Calculations on the (001) MoTaB surface [Cmcm] (7.9 Å film) with DFT-HSE06 yield a work function φ of 3.75 eV.

Calculations on the (100) Au₂LaCa₂ surface [P4/mbm] (11.8 Å film) with DFT-PBEsol yield a work function φ of 3.01 eV.

Calculations on the (10-10) Ag₇Pd₂ surface [P-31m] (12.8 Å film) with DFT (LDA) yield a work function φ of 4.59 eV.

Calculations on the (100) InAg₂MgBa surface [I-4m2] (6.8 Å film) with DFT-r2SCAN yield a work function φ of 3.19 eV.

With r²SCAN+rVV10, we obtain for the (100) ZnCu₃Ni₄ surface [I4/mmm] (5.9 Å film) (remark: doubtful: the cells may be in different spin or electronic states, so their differences needn't come from the stated change) a work function φ of 5.06 eV.

With DFT-HSE06, we obtain for a two-dimensional (2D) nanosheet of MoVPtSe₆ a work function φ of 5.70 eV.

Calculations on the (110) Fe₃Ta₂La surface [P4/mmm] (8.6 Å film) with r²SCAN+rVV10 yield a work function φ of 3.64 eV.

Calculations on a sheet of NbSn2S4Se2 [C2/m] (1 layer) with TM yield a work function φ of 5.50 eV.

With BEEF-vdW, we obtain for a (110) film of Ti3W2Zn (about 9 Å thick) a work function φ of 4.80 eV.

With optB86b-vdW, we obtain for the (110) AuYMg₂ surface [Cmcm] (12.1 Å film) a work function φ of 3.89 eV.

Calculations on a (110) thin film of RuTaZr (about 11 Å thick) with DFT-PBEsol yield a work function φ of 4.10 eV.

With r²SCAN+rVV10, we obtain for the (100) PdCoSi surface [P4/nmm] (3.5 Å film) a work function φ of 4.69 eV.

With DFT-HSE06, we obtain for the (111) Ni₂Si surface [Fm-3m] (12.1 Å film) (remark: doubtful) a work function φ of 4.48 eV. As measured, Ni2Si (Pnma) has a work function of 4.94 eV.

With r²SCAN+rVV10, we obtain for the (100) NiTiHfSi₂ surface [I-4m2] (7.6 Å film) a work function φ of 4.12 eV.

With HISS, we obtain for the (001) Pt₄BaB₄ surface [I4/m] (7.0 Å film) (remark: doubtful: the cells may differ in a second way, such as a distortion that only some of them made, so their differences needn't come from the stated change) a work function φ of 3.71 eV.

With DFT-HSE06, we obtain for the (10-10) Sn₂AuCo₃ surface [P-3m1] (3.7 Å film) a work function φ of 4.38 eV.

Calculations on a two-dimensional (2D) nanosheet of Fe₂NbTe₃ [P2₁/m] (1 layer) with DFT (LDA) yield a work function φ of 4.59 eV.

With DFT-PBEsol, we obtain for the (100) surface of CaPd2Sn [Pna21] (3.7 Å film) a work function φ of 3.35 eV.

Calculations on a (0001) thin film of Sn₂Sc₆O (about 10 Å thick (on the ordered crystal's own axes)) with MS-PBEl yield a work function φ of 3.78 eV.

Calculations on the (001) GaLa₂Te surface [Cmcm] (13.1 Å film) with DFT-PBEsol yield a work function φ of 2.84 eV.

With DFT-HSE06, we obtain for the (11-20) NiPd₂Ge₄ surface [R-3m] (9.6 Å film) a work function φ of 4.69 eV.

Calculations on the (010) Au₂Ca₃Sr₄ surface [C2/m] (6.2 Å film) with r²SCAN+D4 yield a work function φ of 2.67 eV.

With DFT-r2SCAN, we obtain for the (11-20) MoSiC₂ surface [R3m] (6.2 Å film) a work function φ of 4.59 eV.

Calculations on the (11-20) Al₂Mo₄WTa surface [R-3m] (11.1 Å film) with DFT-r2SCAN yield a work function φ of 4.59 eV.

With DFT-r2SCAN, we obtain for the (110) surface of Co4ZnGa3 [P4/mmm] (4.0 Å film) (remark: doubtful) a work function φ of 4.54 eV.

With DFT-r2SCAN, we obtain for a (001) film of AuBi (about 12 Å thick) a work function φ of 4.53 eV.

Calculations on the (100) ZnCoIr₂ surface [I-4m2] (9.2 Å film) with DFT (LDA) yield a work function φ of 5.42 eV.

With DFT-PBEsol, we obtain for the (110) Hf₅C₄N surface [I4/m] (10.3 Å film) a work function φ of 3.54 eV.

With r²SCAN+D3(BJ)-ATM+SOC, we obtain for the (001) Ru₅Sc₆Ge surface [Immm] (13.5 Å film) a work function φ of 4.05 eV.

Calculations on the (100) TaHfC₂ surface [P4/nmm] (8.0 Å film) with DFT (LDA) yield a work function φ of 4.08 eV.

Calculations on a (10-10) thin film of Sn₂Hf₆Ge (about 13 Å thick (on the ordered crystal's own axes)) with SCAN+rVV10 yield a work function φ of 4.12 eV.

Calculations on the (001) Mo₅Nb₆Ge surface [Immm] (13.5 Å film) with r²SCAN+SOC yield a work function φ of 4.73 eV.